First-principles data

## Nb₅Al (space group #65)
WC results
remark: doubtful: it includes the strain energy of another functional's geometry
formation energy: -0.10 eV per atom

## MgMn₂O₃ (space group #71)
r²SCAN results
remark: not the ground state
formation energy: -2.20 eV per atom

## ordered Hf₀.₅Zr₀.₅N (space group #194)
rSCAN results
formation energy: -2.07 eV per atom

## Ti₂S₄Br₃Cl (space group #1)
SevenNet-0+D3(BJ) (machine-learned potential) results
formation energy: -1.22 eV per atom

## BeMgCd₂Te₄ (space group #8)
PBEsol results
formation energy: -0.44 eV per atom

## Ti₂RhPtSi₂ (space group #187)
LDA results
formation energy: -0.93 eV per atom

## In₃Al₃Sb₂As₄ (space group #156)
SCAN results
remark: doubtful: it includes the strain energy of another functional's geometry
formation energy: -0.33 eV per atom

## Heusler MgNi₂In
TPSS results
formation energy: -0.18 eV per atom

## Ti₄C₂PSe (space group #187)
HSE06 results
remark: doubtful: it includes the strain energy of another functional's geometry
formation energy: -1.19 eV per atom

## ZrInZn2 (space group I-4m2)
MS1 results
formation energy: -0.13 eV per atom

## Ti₃NbC₂N₂ (space group #99)
optB86b-vdW results
formation energy: -1.35 eV per atom

## cubic Li3Bi (space group Fm-3m)
RPA@r²SCAN results
remark: doubtful: it includes the strain energy of another functional's geometry
formation energy: -0.64 eV per atom
experimental value: formation enthalpy -232.3 kJ/mol

## Bi₄As₂TeSe₃ (space group #8)
r²SCAN results
formation energy: -0.23 eV per atom

## LiKMoO4 (space group I-4)
LDA results
formation energy: -2.36 eV per atom

## BaZnSiGe₂ (space group #107)
HSE06 results
remark: doubtful: it includes the strain energy of another functional's geometry
formation energy: -0.28 eV per atom

## BaSrHf₃S₈ (space group #8)
HSE06 results
formation energy: -1.96 eV per atom

## Mg₂Zr₂Al (space group #139)
r²SCAN+rVV10+SOC results
formation energy: -0.22 eV per atom

## Bi₂OS₂ (space group #72)
mBEEF results
formation energy: -0.57 eV per atom

## Ru₂Ni (space group #189)
vdW-DF2 results
formation energy: 0.09 eV per atom

## Zn₂HfO₄ (space group #65)
MS2 results
formation energy: -2.34 eV per atom

## HfTe2 (space group P63mc)
optPBE-vdW results
formation energy: -0.83 eV per atom

## TiRhPtAu (space group #47)
r²SCAN+SOC results
formation energy: -0.67 eV per atom

## Ti₃Ga (space group #59)
SCAN+rVV10 results
formation energy: -0.38 eV per atom

## Au₂WS₄ (space group #121)
rVV10 results
formation energy: -0.28 eV per atom